Within r²SCAN+rVV10//rev-vdW-DF2, the reaction Ru(Me-amd)2(CO)2(g) + 4 O2(g) → Ru(s) + 4 CO2(g) + 4 HCN(g) + 2 CO(g) + 7 H2(g) (Me-amd: N,N'-dimethylacetamidinate) (remark: this method missed its lab check, putting depositions too far uphill) is found to have an electronic energy of reaction of -5.01 eV, a reaction free energy at 200 °C with each gas at 1 bar of -14.33 eV, a reaction free energy at 300 °C with each gas at 1 bar of -15.91 eV and a reaction free energy at 400 °C with each gas at 1 bar of -17.50 eV.

the reaction MoF6(g) + 2 (CH3)3CNH2(g) → Mo(s) + 2 CH3C(CH2)CH3(g) + N2(g) + 6 HF(g) was studied in RPBE//rev-vdW-DF2 (remark: this method missed its lab check, putting depositions too far uphill), where its electronic energy of reaction equals 3.45 eV, its reaction free energy at 200 °C with each gas at 1 bar equals -1.21 eV, its reaction free energy at 300 °C with each gas at 1 bar equals -2.09 eV and its reaction free energy at 400 °C with each gas at 1 bar equals -2.97 eV.

Within rev-vdW-DF2, the reaction RhCl(PF3)2(g) + 1/6 Al(CH3)3(g) → Rh(s) + 1/6 AlCl3(g) + 2 PF3(g) + 1/2 CH3Cl(g) (remark: this method missed its lab check, putting depositions too far uphill) is found to have an electronic energy of reaction of -0.53 eV, a reaction free energy at 200 °C with each gas at 1 bar of -1.60 eV, a reaction free energy at 300 °C with each gas at 1 bar of -1.81 eV and a reaction free energy at 400 °C with each gas at 1 bar of -2.00 eV.

the reaction IrCp(CO)2(g) + 23/2 O3(g) → Ir(s) + 5 CO2(g) + 2 CO(g) + H2(g) + 23/2 O2(g) + 3/2 H2O(g) was studied in optB88-vdW//rev-vdW-DF2 (remark: this method missed its lab check, putting depositions too far uphill), where its electronic energy of reaction equals -38.61 eV, its reaction free energy at 200 °C with each gas at 1 bar equals -44.36 eV, its reaction free energy at 300 °C with each gas at 1 bar equals -45.55 eV and its reaction free energy at 400 °C with each gas at 1 bar equals -46.71 eV.